Computed values

Task: estimate the r²SCAN+rVV10 result for tetragonal RbAgC₂(110) surface (P4/mmm, #123) (15.8 Å film).
Answer: E_vac − E_CBM 2.4 eV

Task: estimate the DFT-HSE06 result for orthorhombic Bi₄Se₃O₄ (Amm2, #38).
Answer: ΔHf -0.8 eV/atom

Task: estimate the DFT-r2SCAN result for monoclinic GdBiS₃ (Cm, #8).
Answer: largest atomic spin magnetic moment 6.758 μ_B

Q: What does MS1 give for Br_Se in a sheet of NiSe₂ (5.56% Br)?
A: The total spin magnetic moment of the cell is 1 μ_B and the largest atomic spin magnetic moment is 0.532 μ_B.

Q: What does optPBE-vdW give for the (100) surface of PuOBr (P4/nmm) (4.0 Å film) (remark: doubtful)?
A: The vacuum work function is 4.3 eV.

Task: estimate the PBEsol+U+SOC result for cubic TmHg (Pm3̄m, #221).
Answer: magnetization M 0.3 μ_B/atom

Task: estimate the PBEsol+DMFT result for the (11-20) surface of YMn2Si (R3m) (7.7 Å film).
Answer: largest lasting magnetic moment of any d shell in the paramagnetic regime 2.472 μ_B and largest instantaneous d-shell magnetic moment 2.949 μ_B

Q: What does DFT-r2SCAN give for monoclinic MgZn₅S₄Se₂ (Cm, #8)?
A: The cell parameter a is 20.29 Å, the lattice constant b is 3.904 Å and the length of lattice vector c is 6.403 Å.

Q: What does DFT-HSE06 give for S_Te in tetragonal Ba₂GeTe₂F₂ (P4̄m2, #115) (1 in 8) (remark: doubtful: it includes the strain energy of another functional's geometry)?
A: The substitutional energy is -0.1 eV.

Task: estimate the DFT-HSE06 result for the (001) surface of Ta6Mo5Co (Immm) (20.2 Å film) (remark: doubtful: it includes the strain energy of another functional's geometry).
Answer: γ_surf 3.2 J/m²

Q: What does BEEF-vdW give for Nb substituting for W in ScWF6 (Fm-3m) (1 in 4) (remark: doubtful: a missing or small moment may come from starting with too little spin, or none)?
A: The substitutional energy is -3.8 eV.

Task: estimate the r²SCAN+D3(BJ) result for a 2D sheet of rhombohedral TiSTe (R3̄m, #166) (1 layer).
Answer: mean density of states in a window of roughly ±0.2 eV centred on EF 0.458 states/eV per atom

Task: estimate the rev-vdW-DF2 result for a neutral Ge-on-Ag antisite (site 2 of 2) in Pd12Ag3Ge (P4/mmm) (32-atom cell, from the pure elements) (remark: doubtful: it includes the strain energy of another functional's geometry).
Answer: defect formation enthalpy ΔHf -1.4 eV

Q: What does PET-OMat-S (machine-learned potential) give for rhombohedral La₄Zn₃Ga(112̄0) surface (R3̄m, #166) (5.2 Å film)?
A: The γ_surf is 0.7 J/m².

Task: estimate the DFT-r2SCAN result for Ni_Co in hexagonal Zr₅CoPb₃ (P6₃/mcm, #193) (1 in 4) (remark: doubtful: a missing or small moment may come from starting with too little spin, or none).
Answer: substitutional energy -0.4 eV

Q: What does DFT-HSE06 give for the (110) surface of Ti2NbZn3 (P4/mmm) (4.0 Å film) (remark: doubtful: it includes the strain energy of another functional's geometry)?
A: The γ_surf is 1.9 J/m².

Q: What does MS-PBEl give for Va_In⁰ (site 2 of 3) in rhombohedral In₃Ga₅P₆As₂ (R3m, #160) (48-atom cell, from the pure elements) (remark: doubtful: it includes the strain energy of another functional's geometry)?
A: The defect formation enthalpy ΔHf is 3.4 eV.

Task: estimate the mBEEF result for rhombohedral SrNiSi₂ (R3m, #160).
Answer: mean density of states in a window of roughly ±0.2 eV centred on EF 0.276 states/eV per atom and Fermi-surface average of vF 5.245 10⁵ m/s

Q: What does PET-OMat-S (machine-learned potential) give for Pt_Au in cubic Au₃Cu (Pm3̄m, #221) (1 in 24)?
A: The substitutional energy is -0.1 eV.

Task: estimate the DFT-PBEsol result for Fe_Co in tetragonal RhCo₈S₈ (I4/mmm, #139) (1 in 16).
Answer: substitutional energy 0.1 eV

Q: What does DFT-r2SCAN give for In_Pt in tetragonal K₃PtH₅ (P4/mbm, #127) (1 in 4)?
A: The computed widest DOS gap near the Fermi level EF is 2.986 eV and the computed ε(lowest unoccupied) − ε(highest occupied) is 0.026 eV.

Q: What does DFT-PBEsol give for Pb5S2SeTe2 (C2/m)?
A: The wavenumber of the lowest-lying optical phonon at the Brillouin zone centre (negative if imaginary) is 30.23 cm^-1.

Task: estimate the DFT-r2SCAN result for Co_Ni (site 2 of 3) in orthorhombic Y₂Ni₄ZnAs₃ (C222, #21) (1 in 12) (remark: doubtful).
Answer: total spin magnetic moment of the cell 2.139 μ_B

Q: What does DFT-PBEsol give for Va_Au⁰ in rhombohedral Sr₄AuN₂I (R3̄m, #166) (32-atom cell, from the pure elements)?
A: The defect formation enthalpy ΔHf is 0.5 eV.